First-principles data

transition-state theory with Eckart tunneling on PW6B95-D3(BJ)//ωB97X-D3(BJ) predicts that the gas-phase reaction Si(OCH3)3(CH2CH2CH3) + Si(NH2)4 → Si(NH2)(OCH3)2(CH2CH2CH3) + Si(NH2)3(OCH3) (second reactant: a molecular model of an amino group; surface modeled: silicon nitride) (remark: not checked against measurements; a lower saddle may exist) has a base-10 logarithm of the limiting high-pressure rate constant k_∞ in cm³ molecule⁻¹ s⁻¹ at 100 °C of -27.7, a base-10 logarithm of the limiting high-pressure rate constant k_∞ in cm³ molecule⁻¹ s⁻¹ at 200 °C of -25.6, a base-10 logarithm of the limiting high-pressure rate constant k_∞ in cm³ molecule⁻¹ s⁻¹ at 300 °C of -24.1 and a base-10 logarithm of the limiting high-pressure rate constant k_∞ in cm³ molecule⁻¹ s⁻¹ at 400 °C of -23.1.
transition-state theory with Eckart tunneling on r²SCAN-D4//ωB97X-D3(BJ) predicts that the gas-phase silylation MoO2F2 + Si2H6 → MoO2(SiH3)F + SiH3F (remark: not checked against measurements) has a base-10 logarithm of the limiting high-pressure rate constant k_∞ in cm³ molecule⁻¹ s⁻¹ at 100 °C of -31.8, a base-10 logarithm of the limiting high-pressure rate constant k_∞ in cm³ molecule⁻¹ s⁻¹ at 200 °C of -28.2, a base-10 logarithm of the limiting high-pressure rate constant k_∞ in cm³ molecule⁻¹ s⁻¹ at 300 °C of -25.7 and a base-10 logarithm of the limiting high-pressure rate constant k_∞ in cm³ molecule⁻¹ s⁻¹ at 400 °C of -24.0.
transition-state theory with Eckart tunneling on CCSD(T)//ωB97X-D3(BJ) gives the gas-phase protolysis TiCl4 + HI → TiCl3I + HCl (remark: the same calculation in ωB97M-V missed its lab check on rates; its basis overbinds saddles with such heavy atoms, so the barrier is probably too low) a base-10 logarithm of the limiting high-pressure rate constant k_∞ in cm³ molecule⁻¹ s⁻¹ at 100 °C of -21.9, a base-10 logarithm of the limiting high-pressure rate constant k_∞ in cm³ molecule⁻¹ s⁻¹ at 200 °C of -19.9, a base-10 logarithm of the limiting high-pressure rate constant k_∞ in cm³ molecule⁻¹ s⁻¹ at 300 °C of -18.5 and a base-10 logarithm of the limiting high-pressure rate constant k_∞ in cm³ molecule⁻¹ s⁻¹ at 400 °C of -17.5.
transition-state theory with Eckart tunneling on r²SCAN-D4//ωB97X-D3(BJ) predicts that the gas-phase reaction RuO4 + Si(NH2)4 → RuO3(NHSi(NH2)3)(OH) (second reactant: a molecular model of an amino group; surface modeled: silicon nitride) (remark: not checked against measurements; spin-contaminated; part of the path wasn't followed, so the barrier may be higher) has a base-10 logarithm of the limiting high-pressure rate constant k_∞ in cm³ molecule⁻¹ s⁻¹ at 100 °C of -27.6, a base-10 logarithm of the limiting high-pressure rate constant k_∞ in cm³ molecule⁻¹ s⁻¹ at 200 °C of -24.7, a base-10 logarithm of the limiting high-pressure rate constant k_∞ in cm³ molecule⁻¹ s⁻¹ at 300 °C of -22.8 and a base-10 logarithm of the limiting high-pressure rate constant k_∞ in cm³ molecule⁻¹ s⁻¹ at 400 °C of -21.4.
transition-state theory with Eckart tunneling on ωB97M-V//ωB97X-D3(BJ) predicts that the gas-phase reaction Al(CH3)3 + HOSiH2OSiH2OH → Al(OSiH2OSiH2OH)(CH3)2 + CH4 (second reactant: a molecular model of a pair of neighbouring silanols; surface modeled: silica) (remark: not checked against measurements; a proton relay through the neighboring OH wasn't searched, and can be far lower; overstated, as the saddle lies below the reactants) has a base-10 logarithm of the limiting high-pressure rate constant k_∞ in cm³ molecule⁻¹ s⁻¹ at 100 °C of -12.6, a base-10 logarithm of the limiting high-pressure rate constant k_∞ in cm³ molecule⁻¹ s⁻¹ at 200 °C of -13.2, a base-10 logarithm of the limiting high-pressure rate constant k_∞ in cm³ molecule⁻¹ s⁻¹ at 300 °C of -13.6 and a base-10 logarithm of the limiting high-pressure rate constant k_∞ in cm³ molecule⁻¹ s⁻¹ at 400 °C of -13.9.
transition-state theory with Eckart tunneling on CCSD(T)//ωB97X-D3(BJ) predicts that the silyl-transfer reaction TiF4 + SiH2Cl2 → Ti(SiHCl2)F3 + HF in the gas phase (remark: not checked against measurements; its basis overbinds saddles with such heavy atoms, so the barrier is probably too low) has a base-10 logarithm of the limiting high-pressure rate constant k_∞ in cm³ molecule⁻¹ s⁻¹ at 100 °C of -44.4, a base-10 logarithm of the limiting high-pressure rate constant k_∞ in cm³ molecule⁻¹ s⁻¹ at 200 °C of -37.9, a base-10 logarithm of the limiting high-pressure rate constant k_∞ in cm³ molecule⁻¹ s⁻¹ at 300 °C of -33.7 and a base-10 logarithm of the limiting high-pressure rate constant k_∞ in cm³ molecule⁻¹ s⁻¹ at 400 °C of -30.7.
transition-state theory with Eckart tunneling on ωB97M-V//ωB97X-D3(BJ) gives the gas-phase reaction Ru(C2H5)Cp(CO)2 + cyclo[NHSiH2NHSiH2] → Ru(cyclo[NSiH2NHSiH2])Cp(CO)2 + C2H6 (second reactant: a molecular model of a silazane ring of two Si; surface modeled: silicon nitride) (remark: not checked against measurements; a structure keeps a stray imaginary mode) a base-10 logarithm of the limiting high-pressure rate constant k_∞ in cm³ molecule⁻¹ s⁻¹ at 100 °C of -46.5, a base-10 logarithm of the limiting high-pressure rate constant k_∞ in cm³ molecule⁻¹ s⁻¹ at 200 °C of -40.0, a base-10 logarithm of the limiting high-pressure rate constant k_∞ in cm³ molecule⁻¹ s⁻¹ at 300 °C of -35.7 and a base-10 logarithm of the limiting high-pressure rate constant k_∞ in cm³ molecule⁻¹ s⁻¹ at 400 °C of -32.6.
transition-state theory with Eckart tunneling on PW6B95-D3(BJ)//ωB97X-D3(BJ) predicts that BCl3 + H2O2 → BCl2OOH + HCl (gas-phase protonolysis) (remark: the same calculation in ωB97M-V missed its lab check on rates) has a base-10 logarithm of the limiting high-pressure rate constant k_∞ in cm³ molecule⁻¹ s⁻¹ at 100 °C of -21.1, a base-10 logarithm of the limiting high-pressure rate constant k_∞ in cm³ molecule⁻¹ s⁻¹ at 200 °C of -19.6, a base-10 logarithm of the limiting high-pressure rate constant k_∞ in cm³ molecule⁻¹ s⁻¹ at 300 °C of -18.6 and a base-10 logarithm of the limiting high-pressure rate constant k_∞ in cm³ molecule⁻¹ s⁻¹ at 400 °C of -17.8.
transition-state theory with Eckart tunneling on PW6B95-D3(BJ)//ωB97X-D3(BJ) gives the gas-phase protolysis Ga(CH3)3 + N2H4 → Ga(NH2NH)(CH3)2 + CH4 (remark: the same calculation in ωB97M-V missed its lab check on rates) a base-10 logarithm of the limiting high-pressure rate constant k_∞ in cm³ molecule⁻¹ s⁻¹ at 100 °C of -22.9, a base-10 logarithm of the limiting high-pressure rate constant k_∞ in cm³ molecule⁻¹ s⁻¹ at 200 °C of -21.1, a base-10 logarithm of the limiting high-pressure rate constant k_∞ in cm³ molecule⁻¹ s⁻¹ at 300 °C of -19.8 and a base-10 logarithm of the limiting high-pressure rate constant k_∞ in cm³ molecule⁻¹ s⁻¹ at 400 °C of -18.8.
transition-state theory with Eckart tunneling on PBE0-D3(BJ)//ωB97X-D3(BJ) predicts that the gas-phase oxidative addition of H2 to [Rh(acac)(cod)] to give [RhH2(acac)(cod)] (acac: acetylacetonate, cod: 1,5-cyclooctadiene) (remark: the same calculation in ωB97M-V missed its lab check on rates; may be far slower at low pressure) has a base-10 logarithm of the limiting high-pressure rate constant k_∞ in cm³ molecule⁻¹ s⁻¹ at 100 °C of -23.3, a base-10 logarithm of the limiting high-pressure rate constant k_∞ in cm³ molecule⁻¹ s⁻¹ at 200 °C of -20.9, a base-10 logarithm of the limiting high-pressure rate constant k_∞ in cm³ molecule⁻¹ s⁻¹ at 300 °C of -19.3 and a base-10 logarithm of the limiting high-pressure rate constant k_∞ in cm³ molecule⁻¹ s⁻¹ at 400 °C of -18.2.
transition-state theory with Eckart tunneling on PW6B95-D3(BJ)//ωB97X-D3(BJ) gives MoF6 + N2H4 → Mo(NH2NH)F5 + HF (gas-phase protonolysis) (remark: the same calculation in ωB97M-V missed its lab check on rates) a base-10 logarithm of the limiting high-pressure rate constant k_∞ in cm³ molecule⁻¹ s⁻¹ at 100 °C of -17.6, a base-10 logarithm of the limiting high-pressure rate constant k_∞ in cm³ molecule⁻¹ s⁻¹ at 200 °C of -16.8, a base-10 logarithm of the limiting high-pressure rate constant k_∞ in cm³ molecule⁻¹ s⁻¹ at 300 °C of -16.3 and a base-10 logarithm of the limiting high-pressure rate constant k_∞ in cm³ molecule⁻¹ s⁻¹ at 400 °C of -15.9.
transition-state theory with Eckart tunneling on ωB97M-V//ωB97X-D3(BJ) gives Ir(CH2CHCH2)(CO)3 + N2H4 → Ir(NH2NH)(CO)3 + CH3CHCH2 (gas-phase protonolysis) (remark: this method missed its lab check on rates) a base-10 logarithm of the limiting high-pressure rate constant k_∞ in cm³ molecule⁻¹ s⁻¹ at 100 °C of -24.8, a base-10 logarithm of the limiting high-pressure rate constant k_∞ in cm³ molecule⁻¹ s⁻¹ at 200 °C of -22.8, a base-10 logarithm of the limiting high-pressure rate constant k_∞ in cm³ molecule⁻¹ s⁻¹ at 300 °C of -21.3 and a base-10 logarithm of the limiting high-pressure rate constant k_∞ in cm³ molecule⁻¹ s⁻¹ at 400 °C of -20.3.
transition-state theory with Eckart tunneling on PW6B95-D3(BJ)//ωB97X-D3(BJ) gives the gas-phase protolysis Si(CH3)3(N(CH3)2) + HCl → SiCl(CH3)3 + HN(CH3)2 (remark: the same calculation in ωB97M-V missed its lab check on rates; overstated, as the saddle lies below the reactants) a base-10 logarithm of the limiting high-pressure rate constant k_∞ in cm³ molecule⁻¹ s⁻¹ at 100 °C of -16.2, a base-10 logarithm of the limiting high-pressure rate constant k_∞ in cm³ molecule⁻¹ s⁻¹ at 200 °C of -15.8, a base-10 logarithm of the limiting high-pressure rate constant k_∞ in cm³ molecule⁻¹ s⁻¹ at 300 °C of -15.5 and a base-10 logarithm of the limiting high-pressure rate constant k_∞ in cm³ molecule⁻¹ s⁻¹ at 400 °C of -15.3.
transition-state theory with Eckart tunneling on ωB97M-V//ωB97X-D3(BJ) gives the gas-phase abstraction Si(CH3)3(N(CH3)2) + CH3 → Si(CH3)3(N(CH2)(CH3)) + CH4 a base-10 logarithm of the limiting high-pressure rate constant k_∞ in cm³ molecule⁻¹ s⁻¹ at 100 °C of -17.2, a base-10 logarithm of the limiting high-pressure rate constant k_∞ in cm³ molecule⁻¹ s⁻¹ at 200 °C of -16.4, a base-10 logarithm of the limiting high-pressure rate constant k_∞ in cm³ molecule⁻¹ s⁻¹ at 300 °C of -15.7 and a base-10 logarithm of the limiting high-pressure rate constant k_∞ in cm³ molecule⁻¹ s⁻¹ at 400 °C of -15.3.
transition-state theory with Eckart tunneling on PBE0-D3(BJ)//ωB97X-D3(BJ) predicts that SiF4 + CH3OH → SiF3OCH3 + HF (gas-phase protonolysis) (remark: the same calculation in ωB97M-V missed its lab check on rates) has a base-10 logarithm of the limiting high-pressure rate constant k_∞ in cm³ molecule⁻¹ s⁻¹ at 100 °C of -24.0, a base-10 logarithm of the limiting high-pressure rate constant k_∞ in cm³ molecule⁻¹ s⁻¹ at 200 °C of -21.8, a base-10 logarithm of the limiting high-pressure rate constant k_∞ in cm³ molecule⁻¹ s⁻¹ at 300 °C of -20.4 and a base-10 logarithm of the limiting high-pressure rate constant k_∞ in cm³ molecule⁻¹ s⁻¹ at 400 °C of -19.3.
transition-state theory with Eckart tunneling on ωB97M-V//ωB97X-D3(BJ) predicts that the gas-phase abstraction Pt(CH3)2(cod) + H → Pt(CH2)(CH3)(cod) + H2 (cod: 1,5-cyclooctadiene) (remark: not checked against measurements) has a base-10 logarithm of the limiting high-pressure rate constant k_∞ in cm³ molecule⁻¹ s⁻¹ at 100 °C of -13.8, a base-10 logarithm of the limiting high-pressure rate constant k_∞ in cm³ molecule⁻¹ s⁻¹ at 200 °C of -13.2, a base-10 logarithm of the limiting high-pressure rate constant k_∞ in cm³ molecule⁻¹ s⁻¹ at 300 °C of -12.8 and a base-10 logarithm of the limiting high-pressure rate constant k_∞ in cm³ molecule⁻¹ s⁻¹ at 400 °C of -12.4.
transition-state theory with Eckart tunneling on PBE0-D3(BJ)//ωB97X-D3(BJ) predicts that MoO2Br2 + HCOOH → MoO2(HCOO)Br + HBr (gas-phase protonolysis) (remark: the same calculation in ωB97M-V missed its lab check on rates) has a base-10 logarithm of the limiting high-pressure rate constant k_∞ in cm³ molecule⁻¹ s⁻¹ at 100 °C of -20.3, a base-10 logarithm of the limiting high-pressure rate constant k_∞ in cm³ molecule⁻¹ s⁻¹ at 200 °C of -19.1, a base-10 logarithm of the limiting high-pressure rate constant k_∞ in cm³ molecule⁻¹ s⁻¹ at 300 °C of -18.3 and a base-10 logarithm of the limiting high-pressure rate constant k_∞ in cm³ molecule⁻¹ s⁻¹ at 400 °C of -17.7.
transition-state theory with Eckart tunneling on ωB97M-V//ωB97X-D3(BJ) predicts that the gas-phase silylation MoH2Cp2 + SiH4 → MoH2(SiH3)Cp + CpH (remark: not checked against measurements; part of the path wasn't followed, so the barrier may be higher; needs a change of spin, so may be far slower) has a log10 k (k in cm³ molecule⁻¹ s⁻¹, 100 °C, singlet path, high-pressure limit) of -40.3, a log10 k (k in cm³ molecule⁻¹ s⁻¹, 200 °C, singlet path, high-pressure limit) of -33.1, a log10 k (k in cm³ molecule⁻¹ s⁻¹, 300 °C, singlet path, high-pressure limit) of -29.1 and a log10 k (k in cm³ molecule⁻¹ s⁻¹, 400 °C, singlet path, high-pressure limit) of -26.6.
transition-state theory with Eckart tunneling on PW6B95-D3(BJ)//ωB97X-D3(BJ) gives the vapor-phase conversion of NbF5 and CH3 into NbF4 and CH3F by an abstraction mechanism (remark: not checked against measurements) a base-10 logarithm of the limiting high-pressure rate constant k_∞ in cm³ molecule⁻¹ s⁻¹ at 100 °C of -23.7, a base-10 logarithm of the limiting high-pressure rate constant k_∞ in cm³ molecule⁻¹ s⁻¹ at 200 °C of -21.4, a base-10 logarithm of the limiting high-pressure rate constant k_∞ in cm³ molecule⁻¹ s⁻¹ at 300 °C of -19.8 and a base-10 logarithm of the limiting high-pressure rate constant k_∞ in cm³ molecule⁻¹ s⁻¹ at 400 °C of -18.7.
transition-state theory with Eckart tunneling on ωB97M-V//ωB97X-D3(BJ) predicts that the vapor-phase conversion of TiCl4 and Si2H6 into TiHCl3 and SiH3SiH2Cl by exchange of ligands (remark: not checked against measurements) has a base-10 logarithm of the limiting high-pressure rate constant k_∞ in cm³ molecule⁻¹ s⁻¹ at 100 °C of -30.4, a base-10 logarithm of the limiting high-pressure rate constant k_∞ in cm³ molecule⁻¹ s⁻¹ at 200 °C of -26.8, a base-10 logarithm of the limiting high-pressure rate constant k_∞ in cm³ molecule⁻¹ s⁻¹ at 300 °C of -24.5 and a base-10 logarithm of the limiting high-pressure rate constant k_∞ in cm³ molecule⁻¹ s⁻¹ at 400 °C of -22.8.
transition-state theory with Eckart tunneling on CCSD(T)//ωB97X-D3(BJ) gives the gas-phase reaction HF + cyclo[OSiH2OSiH2OSiH2OSiH2] → HOSiH2OSiH2OSiH2OSiH2F (second reactant: a molecular model of a siloxane ring of four Si; surface modeled: silica) (remark: not checked against measurements) a base-10 logarithm of the limiting high-pressure rate constant k_∞ in cm³ molecule⁻¹ s⁻¹ at 100 °C of -24.5, a base-10 logarithm of the limiting high-pressure rate constant k_∞ in cm³ molecule⁻¹ s⁻¹ at 200 °C of -22.0, a base-10 logarithm of the limiting high-pressure rate constant k_∞ in cm³ molecule⁻¹ s⁻¹ at 300 °C of -20.4 and a base-10 logarithm of the limiting high-pressure rate constant k_∞ in cm³ molecule⁻¹ s⁻¹ at 400 °C of -19.3.
transition-state theory with Eckart tunneling on ωB97M-V//ωB97X-D3(BJ) predicts that the gas-phase protolysis Al(CH3CH(CH3)O)(CH3)2 + HCOOH → Al(CH3CH(CH3)O)(HCOO)(CH3) + CH4 (remark: this method missed its lab check on rates; overstated, as the saddle lies below the reactants) has a base-10 logarithm of the limiting high-pressure rate constant k_∞ in cm³ molecule⁻¹ s⁻¹ at 100 °C of -9.4, a base-10 logarithm of the limiting high-pressure rate constant k_∞ in cm³ molecule⁻¹ s⁻¹ at 200 °C of -9.7, a base-10 logarithm of the limiting high-pressure rate constant k_∞ in cm³ molecule⁻¹ s⁻¹ at 300 °C of -10.6 and a base-10 logarithm of the limiting high-pressure rate constant k_∞ in cm³ molecule⁻¹ s⁻¹ at 400 °C of -11.3.
transition-state theory with Eckart tunneling on ωB97M-V//ωB97X-D3(BJ) gives oxygen atom transfer between RuO4 and CO to give RuO3 and CO2 in the gas phase (remark: this method missed its lab check on rates; spin-contaminated; a far lower saddle may exist) a base-10 logarithm of the limiting high-pressure rate constant k_∞ in cm³ molecule⁻¹ s⁻¹ at 100 °C of -27.5, a base-10 logarithm of the limiting high-pressure rate constant k_∞ in cm³ molecule⁻¹ s⁻¹ at 200 °C of -24.2, a base-10 logarithm of the limiting high-pressure rate constant k_∞ in cm³ molecule⁻¹ s⁻¹ at 300 °C of -22.1 and a base-10 logarithm of the limiting high-pressure rate constant k_∞ in cm³ molecule⁻¹ s⁻¹ at 400 °C of -20.5.
transition-state theory with Eckart tunneling on PBE0-D3(BJ)//ωB97X-D3(BJ) predicts that the bimolecular gas-phase insertion step SiCl2 + SiCl(CH3)3 → CH3Si(CH3)2SiCl3 (remark: the same calculation in ωB97M-V missed its lab check on rates; may be far slower at low pressure) has a base-10 logarithm of the limiting high-pressure rate constant k_∞ in cm³ molecule⁻¹ s⁻¹ at 100 °C of -19.8, a base-10 logarithm of the limiting high-pressure rate constant k_∞ in cm³ molecule⁻¹ s⁻¹ at 200 °C of -18.9, a base-10 logarithm of the limiting high-pressure rate constant k_∞ in cm³ molecule⁻¹ s⁻¹ at 300 °C of -18.2 and a base-10 logarithm of the limiting high-pressure rate constant k_∞ in cm³ molecule⁻¹ s⁻¹ at 400 °C of -17.7.
transition-state theory with Eckart tunneling on PBE0-D3(BJ)//ωB97X-D3(BJ) predicts that the gas-phase reaction MoOCl4 + C6H5OH → Mo(OC6H5)(OH)Cl4 (second reactant: a molecular model of a phenolic hydroxyl; surface modeled: an oxidised carbon mask, or a resist) (remark: not checked against measurements) has a base-10 logarithm of the limiting high-pressure rate constant k_∞ in cm³ molecule⁻¹ s⁻¹ at 100 °C of -28.0, a base-10 logarithm of the limiting high-pressure rate constant k_∞ in cm³ molecule⁻¹ s⁻¹ at 200 °C of -25.5, a base-10 logarithm of the limiting high-pressure rate constant k_∞ in cm³ molecule⁻¹ s⁻¹ at 300 °C of -23.8 and a base-10 logarithm of the limiting high-pressure rate constant k_∞ in cm³ molecule⁻¹ s⁻¹ at 400 °C of -22.6.
transition-state theory with Eckart tunneling on ωB97M-V//ωB97X-D3(BJ) predicts that vapor-phase HI addition to MoOF4 producing Mo(OH)F4I (remark: not checked against measurements; may be far slower at low pressure) has a base-10 logarithm of the limiting high-pressure rate constant k_∞ in cm³ molecule⁻¹ s⁻¹ at 100 °C of -30.8, a base-10 logarithm of the limiting high-pressure rate constant k_∞ in cm³ molecule⁻¹ s⁻¹ at 200 °C of -27.1, a base-10 logarithm of the limiting high-pressure rate constant k_∞ in cm³ molecule⁻¹ s⁻¹ at 300 °C of -24.7 and a base-10 logarithm of the limiting high-pressure rate constant k_∞ in cm³ molecule⁻¹ s⁻¹ at 400 °C of -22.9.
transition-state theory with Eckart tunneling on ωB97M-V//ωB97X-D3(BJ) predicts that the oxidative addition (OA) of gaseous CH3CH2I to gaseous Rh(acac)(CO) giving gaseous Rh(C2H5)(acac)I(CO) (acac: acetylacetonate) (remark: this method missed its lab check on rates; overstated, as the saddle lies below the reactants; may be far slower at low pressure; backside and radical paths weren't searched) has a base-10 logarithm of the limiting high-pressure rate constant k_∞ in cm³ molecule⁻¹ s⁻¹ at 100 °C of -12.2, a base-10 logarithm of the limiting high-pressure rate constant k_∞ in cm³ molecule⁻¹ s⁻¹ at 200 °C of -12.9, a base-10 logarithm of the limiting high-pressure rate constant k_∞ in cm³ molecule⁻¹ s⁻¹ at 300 °C of -13.3 and a base-10 logarithm of the limiting high-pressure rate constant k_∞ in cm³ molecule⁻¹ s⁻¹ at 400 °C of -13.6.
transition-state theory with Eckart tunneling on PBE0-D3(BJ)//ωB97X-D3(BJ) gives the gas-phase reaction HfCpCl3 + SiF(OH)(OSiH3)2 → Hf(OSiF(OSiH3)2)Cl3 + CpH (second reactant: a molecular model of a silanol beside a fluoride; surface modeled: silica) (remark: not checked against measurements; another of the model's groups binds in the highest saddle, which may lie too low) a base-10 logarithm of the limiting high-pressure rate constant k_∞ in cm³ molecule⁻¹ s⁻¹ at 100 °C of -25.2, a base-10 logarithm of the limiting high-pressure rate constant k_∞ in cm³ molecule⁻¹ s⁻¹ at 200 °C of -23.8, a base-10 logarithm of the limiting high-pressure rate constant k_∞ in cm³ molecule⁻¹ s⁻¹ at 300 °C of -22.8 and a base-10 logarithm of the limiting high-pressure rate constant k_∞ in cm³ molecule⁻¹ s⁻¹ at 400 °C of -22.0.
transition-state theory with Eckart tunneling on PBE0-D3(BJ)//ωB97X-D3(BJ) predicts that the gas-phase oxidative addition Co(CO)2(NO) + CH4 → CoH(CH3)(CO)2(NO) (remark: the same calculation in ωB97M-V missed its lab check on rates; spin-contaminated; may be far slower at low pressure) has a base-10 logarithm of the limiting high-pressure rate constant k_∞ in cm³ molecule⁻¹ s⁻¹ at 100 °C of -31.1, a base-10 logarithm of the limiting high-pressure rate constant k_∞ in cm³ molecule⁻¹ s⁻¹ at 200 °C of -27.3, a base-10 logarithm of the limiting high-pressure rate constant k_∞ in cm³ molecule⁻¹ s⁻¹ at 300 °C of -24.8 and a base-10 logarithm of the limiting high-pressure rate constant k_∞ in cm³ molecule⁻¹ s⁻¹ at 400 °C of -23.0.
transition-state theory with Eckart tunneling on ωB97M-V//ωB97X-D3(BJ) gives IrF6 + N2H4 → Ir(NH2NH)F5 + HF (gas-phase protonolysis) (remark: this method missed its lab check on rates; in ωB97M-V at 300 °C it's limited by collisions, so only an upper bound; spin-contaminated; one step's saddle wasn't found in DFT; needs a change of spin, so may be far slower; overstated, as the saddle lies below the reactants; strong spin-orbit coupling is left out) a log10 k_∞ (cm³ molec⁻¹ s⁻¹, doublet PES, T = 100 °C) of -9.4, a log10 k_∞ (cm³ molec⁻¹ s⁻¹, doublet PES, T = 200 °C) of -9.3, a log10 k_∞ (cm³ molec⁻¹ s⁻¹, doublet PES, T = 300 °C) of -9.3 and a log10 k_∞ (cm³ molec⁻¹ s⁻¹, doublet PES, T = 400 °C) of -9.3.
transition-state theory with Eckart tunneling on PW6B95-D3(BJ)//ωB97X-D3(BJ) predicts that Rh(CH2CHCH2)3 + HCOOH → Rh(CH2CHCH2)2(HCOO) + CH3CHCH2 (gas-phase protonolysis) (remark: the same calculation in ωB97M-V missed its lab check on rates; part of the path wasn't followed, so the barrier may be higher) has a base-10 logarithm of the limiting high-pressure rate constant k_∞ in cm³ molecule⁻¹ s⁻¹ at 100 °C of -22.6, a base-10 logarithm of the limiting high-pressure rate constant k_∞ in cm³ molecule⁻¹ s⁻¹ at 200 °C of -21.1, a base-10 logarithm of the limiting high-pressure rate constant k_∞ in cm³ molecule⁻¹ s⁻¹ at 300 °C of -20.1 and a base-10 logarithm of the limiting high-pressure rate constant k_∞ in cm³ molecule⁻¹ s⁻¹ at 400 °C of -19.3.
transition-state theory with Eckart tunneling on r²SCAN-D4//ωB97X-D3(BJ) predicts that the gas-phase protolysis MoOCl4 + (CH3)2NNH2 → MoO(CH3N(CH3)NH)Cl3 + HCl (remark: the same calculation in ωB97M-V missed its lab check on rates; overstated, as the saddle lies below the reactants) has a base-10 logarithm of the limiting high-pressure rate constant k_∞ in cm³ molecule⁻¹ s⁻¹ at 100 °C of -9.9, a base-10 logarithm of the limiting high-pressure rate constant k_∞ in cm³ molecule⁻¹ s⁻¹ at 200 °C of -10.9, a base-10 logarithm of the limiting high-pressure rate constant k_∞ in cm³ molecule⁻¹ s⁻¹ at 300 °C of -11.7 and a base-10 logarithm of the limiting high-pressure rate constant k_∞ in cm³ molecule⁻¹ s⁻¹ at 400 °C of -12.2.